Computed values

formula  symmetry  case  method  result
PdInF6  P-1  -1.2% uniaxial strain along [100]  r²SCAN  maximum first-shell Pd–neighbour separation r<sub>max</sub> 2.140 Å; mean transverse strain ε<sub>trans</sub> 0.270 %
trigonal C<sub>6</sub>Mn<sub>2</sub>N<sub>6</sub>Ru  P-31m  -  WC  calculated minimum direct band gap 2.082 eV
Rh8Au  I4/mmm  -2% biaxial strain in the (001) plane  r²SCAN  V/N 13.9 Å^3/atom
tetragonal Ba<sub>3</sub>Gd<sub>2</sub>Se<sub>6</sub>  I4/mmm  in the Ba<sub>3</sub>Lu<sub>2</sub>Se<sub>6</sub> lattice  PBEsol  magnetic moment 1.27 μ_B/atom